Relaxed structures from a DFT study of these cases:
- S on Si's site with added H near the interface of pseudomorphic Si0.75Ge0.25 on Si(001)
- S on Si's site near the interface of pseudomorphic Si0.75Ge0.25 on Si(001)

They can include metastable forms and reference structures, such as a clean host or a free molecule. Learned potentials proposed many of the starting structures, and made any amorphous part.

A periodic cell (Ge30SSi209, charge +1, net moment 1 μB), relaxed in HSE06:
240
Lattice="12.174 0 0 0 12.174 0 0 0 32.9198" pbc="T T T"
Si 7.921 0.589 0.683
Si 11.568 1.846 0.688
Si 3.042 3.021 0.706
Si 6.683 4.278 0.685
Ge 10.346 5.464 0.712
Si 1.832 6.673 0.7
Si 5.473 7.916 0.699
Ge 9.125 9.125 0.707
Ge 0.634 10.298 0.683
Si 4.276 11.554 0.707
Si 6.11 6.1 2.048
Ge 0.019 0.015 2.08
Si 3.668 1.202 2.071
Ge 7.314 2.432 2.079
Si 10.972 3.62 2.104
Si 2.408 4.839 2.053
Si 9.756 7.3 2.116
Si 1.233 8.464 2.099
Si 4.861 9.727 2.079
Si 8.478 10.967 2.083
Ge 4.253 5.482 3.43
Si 7.916 6.697 3.43
Si 1.877 0.592 3.456
Si 5.475 1.78 3.457
Si 9.168 3.01 3.477
Si 0.608 4.263 3.454
Si 11.588 7.881 3.472
Si 3.043 9.116 3.453
Si 6.675 10.338 3.452
Ge 10.316 11.552 3.494
Ge 8.539 4.864 4.848
Si 3.614 7.303 4.833
Si 7.301 8.502 4.781
Si 10.987 9.693 4.831
Si 2.47 10.949 4.809
Si 6.094 12.157 4.833
Si 9.725 1.222 4.895
Ge 1.224 2.417 4.853
Ge 4.872 3.61 4.87
Si 0.01 6.065 4.851
Si 7.889 0.613 6.224
Si 10.391 5.447 6.246
Si 1.829 6.665 6.22
Ge 5.486 7.864 6.195
Ge 9.141 9.063 6.196
Ge 0.638 10.347 6.229
Si 4.262 11.584 6.181
Si 11.554 1.8 6.252
Si 3.035 3.03 6.28
Si 6.714 4.231 6.255
Si 0.007 0.012 7.641
Si 3.651 1.186 7.592
Si 7.31 2.418 7.61
Si 10.986 3.624 7.61
Si 2.432 4.863 7.619
Si 6.086 6.032 7.614
Si 9.729 7.234 7.612
Si 1.228 8.473 7.594
Ge 4.889 9.763 7.595
Ge 8.539 10.945 7.626
Si 5.472 1.805 8.94
Si 1.841 0.614 8.986
Si 9.158 2.996 8.955
Si 0.619 4.251 8.995
Si 4.272 5.419 8.978
Si 7.91 6.621 8.962
Ge 11.559 7.903 9
Ge 3.032 9.124 9.021
Si 6.702 10.319 9.021
Si 10.381 11.563 9.022
Si 4.849 3.587 10.326
Si 8.531 4.807 10.294
Ge 6.123 0.012 10.376
Si 9.739 1.202 10.362
Si 1.262 2.443 10.355
Si 0.021 6.062 10.379
Ge 3.668 7.217 10.437
Ge 7.33 8.451 10.404
Si 10.959 9.752 10.407
Si 2.376 10.973 10.379
Si 6.76 4.029 11.546
Ge 11.598 1.79 11.74
Ge 10.314 5.489 11.729
Si 7.961 0.612 11.781
Si 3.058 3.047 11.752
Si 1.79 6.675 11.798
Si 5.476 7.922 11.844
Si 9.144 9.162 11.78
Si 0.601 10.342 11.773
Ge 4.218 11.586 11.757
Si 7.343 2.433 13.12
Si 2.483 4.88 13.129
Si 9.657 7.323 13.118
Si 1.204 8.522 13.13
Si 3.61 1.245 13.155
Ge 10.987 3.662 13.174
Ge 4.853 9.748 13.231
Si 8.531 10.965 13.155
Si 0.009 12.135 13.166
S 6.038 6.229 13.331
Si 1.822 0.586 14.521
Ge 5.482 1.851 14.516
Si 9.104 3.089 14.526
Si 0.681 4.276 14.531
Ge 11.509 7.944 14.524
Si 10.347 11.568 14.52
Si 4.224 5.548 14.6
Si 7.892 6.784 14.599
Si 2.974 9.128 14.569
Si 6.728 10.397 14.565
Si 6.079 0.012 15.938
Ge 9.711 1.238 15.913
Ge 1.23 2.429 15.924
Si 4.899 3.706 15.916
Si 8.479 4.891 15.898
Ge 0.013 6.082 15.933
Si 10.931 9.789 15.932
Si 2.415 10.967 15.918
Si 3.632 7.36 15.956
Si 7.287 8.591 15.953
Si 7.877 0.617 17.314
Si 11.55 1.847 17.317
Si 3.076 3.087 17.29
Si 6.694 4.293 17.303
Si 10.305 5.491 17.284
Si 1.839 6.72 17.333
Si 5.47 7.949 17.305
Si 9.131 9.158 17.305
Si 0.592 10.375 17.286
Si 4.244 11.576 17.277
Si 3.662 1.241 18.64
Si 12.163 0.018 18.66
Si 7.294 2.455 18.659
Si 10.929 3.673 18.655
Si 2.439 4.886 18.669
Si 6.08 6.117 18.66
Si 9.73 7.321 18.651
Si 1.209 8.556 18.66
Si 4.856 9.77 18.663
Si 8.508 10.975 18.67
Si 1.826 0.635 20.001
Si 5.473 1.842 20.019
Si 9.118 3.057 20.023
Si 0.595 4.281 20.007
Si 4.261 5.498 20.026
Si 7.908 6.717 20.018
Si 11.558 7.928 20.012
Si 3.034 9.155 20.021
Si 6.685 10.363 20.025
Si 10.34 11.58 20.021
Si 6.083 0.017 21.38
Si 9.731 1.23 21.38
Si 1.207 2.453 21.366
Si 4.865 3.667 21.379
Si 8.513 4.886 21.376
Si 12.17 6.104 21.373
Si 3.646 7.325 21.378
Si 7.296 8.537 21.381
Si 10.948 9.752 21.375
Si 2.431 10.985 21.373
Si 7.909 0.619 22.739
Si 11.561 1.839 22.732
Si 3.034 3.059 22.73
Si 6.692 4.272 22.738
Si 10.344 5.49 22.732
Si 1.821 6.71 22.734
Si 5.472 7.925 22.738
Si 9.125 9.142 22.738
Si 0.604 10.364 22.729
Si 4.256 11.582 22.736
Si 12.168 0.012 24.093
Si 3.645 1.233 24.092
Si 7.301 2.445 24.096
Si 10.953 3.664 24.092
Si 2.429 4.882 24.092
Si 6.082 6.097 24.096
Si 9.736 7.313 24.093
Si 1.213 8.537 24.09
Si 4.865 9.753 24.093
Si 8.518 10.967 24.098
Si 3.04 9.14 25.45
Si 1.821 0.619 25.451
Si 5.473 1.833 25.45
Si 9.129 3.049 25.453
Si 0.606 4.27 25.452
Si 4.257 5.484 25.451
Si 7.912 6.7 25.452
Si 11.563 7.922 25.451
Si 6.692 10.354 25.454
Si 10.346 11.574 25.455
Si 6.082 0.006 26.81
Si 9.738 1.224 26.815
Si 1.215 2.444 26.812
Si 4.867 3.657 26.809
Si 8.518 4.871 26.812
Si 12.171 6.094 26.812
Si 3.649 7.311 26.806
Si 7.304 8.526 26.81
Si 10.955 9.745 26.812
Si 2.433 10.965 26.809
Si 7.908 0.61 28.169
Si 11.566 1.831 28.173
Si 3.045 3.046 28.17
Si 6.692 4.258 28.171
Si 10.345 5.476 28.169
Si 1.827 6.7 28.168
Si 5.478 7.911 28.163
Si 9.13 9.134 28.17
Si 0.611 10.351 28.168
Si 4.258 11.568 28.171
Si 0.006 0.002 29.527
Si 3.653 1.221 29.532
Si 7.299 2.432 29.532
Si 10.956 3.654 29.537
Si 2.437 4.873 29.526
Si 6.079 6.084 29.526
Si 9.733 7.301 29.524
Si 1.222 8.525 29.527
Si 4.873 9.735 29.52
Si 8.521 10.96 29.529
Si 1.83 0.606 30.891
Si 5.476 1.823 30.9
Si 9.126 3.035 30.89
Si 0.618 4.26 30.888
Si 4.258 5.475 30.895
Si 7.904 6.692 30.88
Si 11.565 7.903 30.873
Si 3.056 9.121 30.884
Si 6.693 10.345 30.883
Si 10.353 11.57 30.882
Si 8.496 4.861 32.234
Si 0.02 6.09 32.24
Si 7.276 8.509 32.236
Si 10.956 9.73 32.214
Si 2.478 10.955 32.234
Si 9.745 1.213 32.255
Si 1.223 2.432 32.251
Si 4.858 3.648 32.26
Si 3.652 7.299 32.261
Si 6.091 12.164 32.254

A periodic cell (Ge30SSi209), relaxed in HSE06:
240
Lattice="12.174 0 0 0 12.174 0 0 0 32.9198" pbc="T T T"
Si 7.921 0.587 0.684
Si 11.569 1.844 0.689
Si 3.043 3.018 0.707
Si 6.684 4.275 0.687
Ge 10.347 5.462 0.713
Si 1.832 6.668 0.7
Si 5.473 7.914 0.701
Ge 9.125 9.123 0.709
Ge 0.634 10.295 0.684
Si 4.279 11.551 0.707
Ge 0.02 0.012 2.082
Si 3.672 1.198 2.071
Ge 7.316 2.43 2.082
Si 10.973 3.618 2.105
Si 2.41 4.836 2.054
Si 6.111 6.097 2.051
Si 9.757 7.298 2.118
Si 1.233 8.46 2.098
Si 4.861 9.724 2.082
Si 8.478 10.965 2.086
Ge 4.254 5.478 3.433
Si 7.918 6.694 3.433
Si 1.882 0.586 3.454
Si 5.476 1.777 3.46
Si 9.171 3.009 3.48
Si 0.61 4.26 3.454
Si 11.589 7.878 3.473
Si 3.042 9.11 3.452
Si 6.676 10.335 3.456
Ge 10.316 11.55 3.497
Si 3.617 7.301 4.836
Si 7.302 8.499 4.786
Si 10.987 9.691 4.832
Si 2.47 10.942 4.809
Si 6.095 12.154 4.837
Si 9.726 1.22 4.899
Ge 1.23 2.411 4.85
Ge 4.875 3.607 4.875
Ge 8.54 4.862 4.853
Si 0.012 6.062 4.853
Si 7.889 0.615 6.229
Si 11.562 1.797 6.249
Si 10.396 5.444 6.248
Si 1.831 6.662 6.222
Ge 5.488 7.86 6.202
Ge 9.143 9.061 6.199
Ge 0.637 10.345 6.232
Si 4.26 11.578 6.181
Si 3.037 3.025 6.282
Si 6.715 4.229 6.262
Si 0.008 0.01 7.644
Si 3.654 1.18 7.59
Si 7.311 2.417 7.62
Si 10.992 3.617 7.606
Si 2.436 4.859 7.62
Si 6.088 6.03 7.625
Si 9.73 7.23 7.614
Si 1.23 8.471 7.594
Ge 4.891 9.761 7.6
Ge 8.539 10.945 7.629
Si 5.468 1.808 8.947
Si 1.844 0.612 8.988
Si 9.165 3.001 8.956
Si 0.622 4.248 8.994
Si 4.271 5.412 8.986
Si 7.917 6.618 8.969
Ge 11.561 7.9 9.002
Ge 3.033 9.118 9.025
Si 6.704 10.319 9.028
Si 10.381 11.565 9.028
Si 4.869 3.586 10.333
Si 8.523 4.795 10.296
Ge 6.125 0.015 10.38
Si 9.734 1.206 10.365
Si 1.266 2.442 10.357
Si 0.024 6.057 10.382
Ge 3.674 7.215 10.441
Ge 7.328 8.449 10.406
Si 10.959 9.75 10.409
Si 2.382 10.972 10.382
Si 6.752 4.076 11.551
Ge 11.596 1.794 11.739
Si 3.063 3.056 11.747
Ge 10.306 5.494 11.723
Si 7.956 0.625 11.79
Si 1.794 6.671 11.798
Si 5.482 7.908 11.844
Si 9.144 9.157 11.782
Si 0.605 10.341 11.773
Ge 4.224 11.582 11.766
Si 7.333 2.458 13.097
Si 2.486 4.88 13.136
Si 9.651 7.321 13.123
Si 1.212 8.522 13.13
Si 3.613 1.253 13.153
Ge 10.977 3.667 13.174
Ge 4.862 9.735 13.23
Si 8.531 10.965 13.153
Si 0.009 12.136 13.163
S 6.045 6.2 13.332
Si 1.824 0.588 14.517
Ge 5.488 1.864 14.513
Si 9.088 3.095 14.521
Si 0.679 4.276 14.524
Ge 11.508 7.945 14.517
Si 10.346 11.568 14.517
Si 4.203 5.552 14.617
Si 7.902 6.796 14.614
Si 2.979 9.129 14.569
Si 6.73 10.399 14.566
Si 6.079 0.019 15.929
Ge 9.708 1.244 15.904
Ge 1.23 2.431 15.919
Si 4.891 3.713 15.914
Si 8.481 4.901 15.895
Ge 0.014 6.084 15.929
Si 10.929 9.788 15.928
Si 2.414 10.969 15.915
Si 3.625 7.36 15.959
Si 7.289 8.595 15.953
Si 7.876 0.62 17.31
Si 11.547 1.85 17.312
Si 3.076 3.087 17.288
Si 6.693 4.296 17.294
Si 10.305 5.493 17.279
Si 1.835 6.726 17.334
Si 5.467 7.956 17.299
Si 9.127 9.164 17.305
Si 0.59 10.377 17.283
Si 4.246 11.579 17.272
Si 3.66 1.241 18.639
Si 9.728 7.325 18.647
Si 12.161 0.021 18.656
Si 7.293 2.46 18.654
Si 10.93 3.676 18.652
Si 2.437 4.888 18.665
Si 6.078 6.12 18.652
Si 1.202 8.56 18.662
Si 4.854 9.773 18.661
Si 8.508 10.981 18.671
Si 1.824 0.636 19.999
Si 5.473 1.844 20.016
Si 9.117 3.059 20.019
Si 0.595 4.282 20.005
Si 4.26 5.5 20.02
Si 7.905 6.719 20.013
Si 11.553 7.932 20.013
Si 3.031 9.159 20.019
Si 6.684 10.367 20.023
Si 10.339 11.586 20.02
Si 6.082 0.02 21.378
Si 9.731 1.235 21.379
Si 1.206 2.454 21.365
Si 4.864 3.669 21.375
Si 8.512 4.888 21.372
Si 12.168 6.106 21.37
Si 3.645 7.327 21.373
Si 7.295 8.539 21.378
Si 10.944 9.755 21.376
Si 2.428 10.986 21.372
Si 7.909 0.621 22.737
Si 11.561 1.841 22.732
Si 3.034 3.06 22.727
Si 6.691 4.273 22.735
Si 10.342 5.492 22.729
Si 1.82 6.711 22.731
Si 5.471 7.927 22.735
Si 9.122 9.144 22.737
Si 0.602 10.365 22.729
Si 4.255 11.583 22.733
Si 12.167 0.013 24.092
Si 3.644 1.234 24.09
Si 7.301 2.446 24.094
Si 10.952 3.666 24.091
Si 2.428 4.883 24.09
Si 6.081 6.098 24.093
Si 9.735 7.314 24.091
Si 1.212 8.537 24.089
Si 4.864 9.754 24.091
Si 8.516 10.968 24.097
Si 1.821 0.619 25.45
Si 5.473 1.834 25.449
Si 4.256 5.484 25.449
Si 11.562 7.921 25.449
Si 3.039 9.14 25.448
Si 9.128 3.049 25.451
Si 0.605 4.271 25.451
Si 7.911 6.7 25.451
Si 6.69 10.354 25.453
Si 10.344 11.573 25.454
Si 6.08 0.006 26.81
Si 9.736 1.224 26.814
Si 1.214 2.444 26.811
Si 4.866 3.657 26.808
Si 8.517 4.872 26.811
Si 12.17 6.094 26.812
Si 3.648 7.311 26.805
Si 7.303 8.526 26.808
Si 10.955 9.745 26.811
Si 2.432 10.965 26.808
Si 7.908 0.61 28.169
Si 11.566 1.83 28.172
Si 3.045 3.046 28.169
Si 6.691 4.258 28.17
Si 10.345 5.475 28.169
Si 1.827 6.699 28.167
Si 5.478 7.91 28.162
Si 9.13 9.132 28.169
Si 0.61 10.35 28.168
Si 4.257 11.568 28.171
Si 0.006 0.001 29.526
Si 3.652 1.22 29.533
Si 7.298 2.43 29.532
Si 10.956 3.652 29.536
Si 2.437 4.872 29.526
Si 6.078 6.082 29.526
Si 9.733 7.3 29.523
Si 1.222 8.524 29.527
Si 4.873 9.734 29.52
Si 8.522 10.958 29.528
Si 1.83 0.604 30.891
Si 5.476 1.821 30.9
Si 9.126 3.033 30.89
Si 0.618 4.258 30.887
Si 4.258 5.474 30.896
Si 7.904 6.69 30.88
Si 11.565 7.901 30.873
Si 3.057 9.119 30.885
Si 6.694 10.343 30.883
Si 10.353 11.568 30.882
Si 8.496 4.859 32.235
Si 0.02 6.088 32.24
Si 7.277 8.507 32.237
Si 10.956 9.728 32.214
Si 2.479 10.953 32.235
Si 9.746 1.211 32.257
Si 1.223 2.43 32.252
Si 4.859 3.646 32.261
Si 3.652 7.297 32.263
Si 6.093 12.162 32.253

A periodic cell (Ge30HSSi209, charge -1), relaxed in r2SCAN:
241
Lattice="12.174 0 0 0 12.174 0 0 0 32.9198" pbc="T T T"
Si 7.911 0.609 0.683
Si 11.562 1.863 0.69
Si 3.037 3.041 0.708
Si 6.679 4.297 0.687
Ge 10.344 5.486 0.71
Si 1.828 6.691 0.709
Si 5.469 7.934 0.707
Ge 9.119 9.144 0.713
Ge 0.627 10.317 0.691
Si 4.27 11.572 0.712
Ge 0.011 0.035 2.082
Si 3.661 1.224 2.073
Ge 7.311 2.455 2.077
Si 10.972 3.647 2.096
Si 2.407 4.858 2.059
Si 6.106 6.117 2.055
Si 9.751 7.318 2.116
Si 1.229 8.487 2.104
Si 4.856 9.748 2.086
Si 8.468 10.991 2.081
Ge 4.248 5.508 3.435
Si 7.912 6.723 3.435
Si 1.865 0.622 3.456
Si 5.469 1.814 3.453
Si 9.166 3.053 3.463
Si 0.604 4.285 3.455
Si 11.58 7.904 3.472
Si 3.038 9.147 3.462
Si 6.67 10.368 3.459
Ge 10.299 11.586 3.486
Si 6.089 0.024 4.83
Si 3.611 7.331 4.837
Si 7.296 8.531 4.787
Si 10.963 9.726 4.813
Si 2.463 10.989 4.816
Si 9.728 1.273 4.875
Ge 1.214 2.443 4.862
Ge 4.87 3.639 4.872
Ge 8.534 4.893 4.851
Si 0.005 6.086 4.854
Si 7.894 0.684 6.197
Si 10.384 5.477 6.249
Si 1.822 6.695 6.221
Ge 5.478 7.902 6.197
Ge 9.136 9.096 6.198
Ge 0.604 10.393 6.2
Si 4.257 11.643 6.186
Si 11.539 1.843 6.262
Si 3.031 3.063 6.277
Si 6.707 4.271 6.257
Si 1.182 8.523 7.547
Si 0 0.045 7.635
Si 3.661 1.247 7.618
Si 7.306 2.463 7.62
Si 10.963 3.66 7.632
Si 2.432 4.888 7.62
Si 6.079 6.071 7.618
Si 9.721 7.259 7.615
Ge 4.876 9.813 7.575
Ge 8.558 11.027 7.57
Ge 2.967 9.193 8.943
Si 6.724 10.431 8.932
Si 1.834 0.653 8.982
Si 5.482 1.894 8.992
Si 9.128 3.047 8.997
Si 0.618 4.278 8.996
Si 4.261 5.478 8.984
Si 7.898 6.676 8.968
Ge 11.556 7.924 8.999
Si 10.378 11.59 9.018
Si 8.495 4.869 10.35
Ge 3.608 7.329 10.331
Ge 7.334 8.596 10.278
Ge 6.118 0.052 10.369
Si 9.734 1.222 10.37
Si 1.258 2.469 10.359
Si 4.871 3.687 10.395
Si 0.037 6.083 10.383
Si 10.947 9.765 10.409
Si 2.368 11.008 10.364
Si 5.434 8.118 11.581
Ge 11.6 1.797 11.744
Si 6.763 4.123 11.713
Ge 10.335 5.493 11.73
Ge 4.204 11.634 11.748
Si 7.967 0.585 11.784
Si 3.049 3.078 11.759
Si 1.826 6.697 11.781
Si 9.123 9.143 11.761
Si 0.605 10.345 11.763
H 5.87 6.965 12.375
Si 7.36 2.382 13.14
Si 2.502 4.899 13.143
Si 9.631 7.295 13.116
Si 1.21 8.519 13.12
Si 3.607 1.271 13.152
Ge 10.987 3.655 13.183
Ge 4.845 9.773 13.161
Si 8.536 10.936 13.154
Si 0.011 12.131 13.161
S 6.299 5.385 13.711
Si 1.832 0.565 14.518
Ge 5.484 1.816 14.538
Si 9.121 3.056 14.548
Si 0.698 4.261 14.524
Ge 11.505 7.914 14.503
Si 3.007 9.101 14.534
Si 6.718 10.343 14.536
Si 10.355 11.536 14.517
Si 7.962 6.637 14.645
Si 4.223 5.408 14.682
Ge 9.724 1.197 15.917
Ge 1.237 2.402 15.924
Ge 0.027 6.058 15.928
Si 3.667 7.312 15.915
Si 7.278 8.501 15.892
Si 10.936 9.747 15.921
Si 2.429 10.926 15.902
Si 6.083 12.127 15.927
Si 4.853 3.602 16.005
Si 8.572 4.83 15.983
Si 7.879 0.576 17.306
Si 11.563 1.808 17.32
Si 6.707 4.244 17.301
Si 10.373 5.436 17.34
Si 1.87 6.688 17.305
Si 5.479 7.909 17.288
Si 9.118 9.098 17.265
Si 0.603 10.333 17.275
Si 4.249 11.532 17.277
Si 3.056 2.994 17.353
Si 9.741 7.288 18.649
Si 3.653 1.163 18.683
Si 7.301 2.413 18.664
Si 10.97 3.62 18.692
Si 2.446 4.851 18.667
Si 6.09 6.075 18.651
Si 1.22 8.513 18.65
Si 4.861 9.723 18.657
Si 8.508 10.922 18.651
Si 0.001 12.147 18.656
Si 1.82 0.578 20.032
Si 5.479 1.802 20.028
Si 9.127 3.02 20.028
Si 0.622 4.248 20.033
Si 4.269 5.467 20.021
Si 7.914 6.686 20.014
Si 11.565 7.904 20.01
Si 3.038 9.12 20.019
Si 6.688 10.329 20.019
Si 10.34 11.541 20.007
Si 9.738 1.191 21.378
Si 1.224 2.416 21.384
Si 4.871 3.636 21.378
Si 8.519 4.856 21.374
Si 12.172 6.079 21.376
Si 3.651 7.292 21.375
Si 7.3 8.506 21.378
Si 10.953 9.724 21.376
Si 2.43 10.934 21.39
Si 6.091 12.154 21.383
Si 7.915 0.591 22.742
Si 11.564 1.812 22.736
Si 3.046 3.032 22.74
Si 6.697 4.248 22.736
Si 10.345 5.469 22.734
Si 1.824 6.688 22.735
Si 5.475 7.902 22.736
Si 9.127 9.12 22.736
Si 0.601 10.334 22.742
Si 4.261 11.553 22.739
Si 3.654 1.207 24.098
Si 7.306 2.422 24.095
Si 10.954 3.642 24.093
Si 2.432 4.861 24.094
Si 6.084 6.076 24.095
Si 9.736 7.294 24.095
Si 1.214 8.51 24.1
Si 4.869 9.729 24.098
Si 8.521 10.943 24.103
Si 12.172 12.163 24.099
Si 1.824 0.605 25.455
Si 5.479 1.819 25.455
Si 9.129 3.036 25.455
Si 0.605 4.256 25.453
Si 4.258 5.472 25.453
Si 7.91 6.688 25.455
Si 11.56 7.905 25.456
Si 3.04 9.126 25.455
Si 6.692 10.34 25.459
Si 10.347 11.559 25.459
Si 9.737 1.213 26.818
Si 1.216 2.433 26.815
Si 4.868 3.646 26.811
Si 8.518 4.861 26.815
Si 12.169 6.081 26.817
Si 3.649 7.3 26.81
Si 7.304 8.514 26.815
Si 10.957 9.733 26.816
Si 2.434 10.954 26.814
Si 6.084 12.167 26.816
Si 7.908 0.607 28.174
Si 11.565 1.828 28.177
Si 3.043 3.044 28.172
Si 6.69 4.256 28.174
Si 10.342 5.472 28.174
Si 1.824 6.697 28.171
Si 5.476 7.908 28.168
Si 9.129 9.13 28.174
Si 0.61 10.348 28.173
Si 4.257 11.565 28.176
Si 0.004 0.001 29.531
Si 3.65 1.221 29.536
Si 7.297 2.431 29.536
Si 10.955 3.652 29.54
Si 2.436 4.873 29.53
Si 6.077 6.083 29.531
Si 9.733 7.3 29.528
Si 1.221 8.524 29.532
Si 4.871 9.735 29.526
Si 8.521 10.958 29.534
Si 1.826 0.613 30.895
Si 5.471 1.831 30.902
Si 9.122 3.043 30.893
Si 0.614 4.268 30.891
Si 4.254 5.484 30.899
Si 7.901 6.7 30.885
Si 11.562 7.912 30.878
Si 3.052 9.128 30.892
Si 6.691 10.352 30.889
Si 10.35 11.576 30.887
Si 8.495 4.872 32.237
Si 0.02 6.103 32.244
Si 7.274 8.52 32.243
Si 10.952 9.74 32.222
Si 2.472 10.965 32.242
Si 6.085 0.001 32.255
Si 9.741 1.223 32.258
Si 1.219 2.443 32.255
Si 4.856 3.659 32.263
Si 3.649 7.308 32.269
